We ran r2SCAN+rVV10 on C₁₄H₁₁CdClN₄S in #2 and found that its calculated band gap is 2.40 eV. When Au₂InPd₈ in #12 is calculated with DFT-r2SCAN, the intraband plasma frequency is 4.32 eV, the RMS Fermi velocity is 3.85 ×10⁵ m/s, the bulk resistivity × electron mean free path is 12.9 ×10⁻¹⁶ Ω m², the minimum plasma frequency is 3.87 eV, the largest principal plasma frequency is 4.80 eV and the ρλ product along the best axis is 11.9 ×10⁻¹⁶ Ω m². When As₃Ba₃NbO in #62 is calculated with r2SCAN+rVV10, the energy separation between the two highest valence bands is 0.00 eV. We ran DFT-r2SCAN on colusite Cu₁₃Ge₃S₁₆W and found that its unscreened Drude plasma energy is 1.38 eV, its lowest-energy plasmon is 19.45 eV, its total solar absorptance of an opaque surface is 70 %, its luminous transmittance of a 10 nm thick film is 44 % and its mean interband ε″ (800–2500 nm) is 1.6. When O₂Sb₂Sr₂Te₃ in #12 is calculated with r2SCAN+rVV10, the mean net atomic charge of Sr from Bader analysis is 1.56 e, the mean net atomic charge of Sb from Bader analysis is 1.08 e, the mean net atomic charge of O from Bader analysis is -1.38 e and the mean net atomic charge of Te from Bader analysis is -0.84 e. We ran DFT-r2SCAN on La3Mg in I4/mmm and found that its unscreened Drude plasma energy is 3.89 eV, its unscreened plasma energy (minimum over polarisation directions) is 3.82 eV, its lowest-energy plasmon is 10.01 eV, its −ε1/ε2 at 633 nm is 0.82, its total solar absorptance of an opaque surface is 29 % and its luminous transmittance of a 10 nm thick film is 23 %. When C₁₅H₂₀O₃ in #2 is calculated with r2SCAN+rVV10, the formation energy is -0.25 eV atom⁻¹. We ran DFT-r2SCAN on La2Ni2AsP in P-6m2 and found that its mean net atomic charge of La from Bader analysis is 1.55 e, its mean net atomic charge of Ni from Bader analysis is -0.35 e, its mean net atomic charge of As from Bader analysis is -1.13 e and its mean net atomic charge of P from Bader analysis is -1.27 e. We ran DFT-r2SCAN on BiCrGaO₆ in #102 and found that its electric field gradient (EFG) Vzz at bismuth nuclei is 15.6 ×10²¹ V/m², its asymmetry parameter η of the Bi EFG tensor is 0.14, its magnitude of e²qQ/h at the Bi site is 159 MHz, its highest NQR transition frequency for Bi is 26.5 MHz, its electric field gradient (EFG) Vzz at gallium nuclei is 2.62 ×10²¹ V/m² and its asymmetry parameter η of the Ga EFG tensor is 0.14. When AgIn₂LiSe₄ in #82 is calculated with r2SCAN+rVV10, the formation energy is -0.76 eV atom⁻¹. When Se₅Tl₅U in #12 is calculated with r2SCAN+rVV10, the 4p orbital population per Se atom (occupied states) is 4.4 and the occupied Se 4p band center relative to the valence band maximum is -1.92 eV. We ran DFT-r2SCAN on CaLa2AlO in P4/mmm and found that its volume per atom is 24.6 Å³/atom. When NaLiSnAs2 in C2/m is calculated with r2SCAN+rVV10, the volume per atom is 24.7 Å³/atom. We ran r2SCAN+U on LiMn₂O₆Sb in #146 and found that its calculated lowest direct bandgap is 1.14 eV and its calculated band gap including spin-orbit coupling is 1.04 eV. When IrRhV₆ in #200 is calculated with DFT-r2SCAN, the stiffness matrix element C11 is 465 GPa, the stiffness matrix element C12 is 135 GPa and the stiffness matrix element C44 is 104 GPa. We ran DFT-r2SCAN on AgBaIn₂Sn in #107 and found that its unscreened Drude plasma energy is 3.69 eV, its unscreened plasma energy (minimum over polarisation directions) is 1.72 eV, its lowest-energy plasmon is 10.80 eV, its −ε1/ε2 at 633 nm is 0.18, its total solar absorptance of an opaque surface is 41 % and its luminous transmittance of a 10 nm thick film is 19 %.